Simulation summary

* LaSeF (P-6m2): r²SCAN field gradient Vzz (F) -4.98 ×10²¹ V/m², field gradient's asymmetry (F) 0.00
* VKOF3 (Pnma): r²SCAN+U field gradient Vzz (V) -4.92 ×10²¹ V/m², field gradient's asymmetry (V) 0.24, quadrupole coupling size (V) 6.18 MHz, highest NQR line (V) 1.32 MHz, field gradient Vzz (O) -2.24 ×10²¹ V/m², field gradient's asymmetry (O) 0.67
* InPd4Sr2As3 (P-4m2): r²SCAN field gradient Vzz (Sr) -1.92 ×10²¹ V/m², field gradient's asymmetry (Sr) 0.83, quadrupole coupling size (Sr) 14.2 MHz, highest NQR line (Sr) 2.23 MHz, field gradient Vzz (In) -10.6 ×10²¹ V/m², field gradient's asymmetry (In) 0.00
* Ir2Ta3Ti3 (R32): r²SCAN field gradient Vzz (Ti) 2.43 ×10²¹ V/m², field gradient's asymmetry (Ti) 0.07, quadrupole coupling size (Ti) 14.5 MHz, highest NQR line (Ti) 3.10 MHz, field gradient Vzz (Ta) 33.9 ×10²¹ V/m², field gradient's asymmetry (Ta) 0.02
* TlGeTaS5 (P-1): r²SCAN field gradient Vzz (Tl) -3.61 ×10²¹ V/m², field gradient's asymmetry (Tl) 0.73, field gradient Vzz (Ge) 4.99 ×10²¹ V/m², field gradient's asymmetry (Ge) 0.54, quadrupole coupling size (Ge) 23.6 MHz, highest NQR line (Ge) 3.84 MHz
* FeBPO6H2 (P3221): r²SCAN+U field gradient Vzz (B) -0.60 ×10²¹ V/m², field gradient's asymmetry (B) 0.52, quadrupole coupling size (B) 0.584 MHz, highest NQR line (B) 0.305 MHz, field gradient Vzz (P) -2.75 ×10²¹ V/m², field gradient's asymmetry (P) 0.60
* RaPaP2O8 (C2/c): r²SCAN field gradient Vzz (Ra) -18.8 ×10²¹ V/m², field gradient's asymmetry (Ra) 0.50, field gradient Vzz (P) -0.61 ×10²¹ V/m², field gradient's asymmetry (P) 0.63
* plutonium oxybromide (PuOBr) (P4/nmm): r²SCAN+U field gradient Vzz (O) -0.96 ×10²¹ V/m², field gradient's asymmetry (O) 0.05, quadrupole coupling size (O) 0.594 MHz, highest NQR line (O) 0.178 MHz, field gradient Vzz (Br) -5.92 ×10²¹ V/m², field gradient's asymmetry (Br) 0.25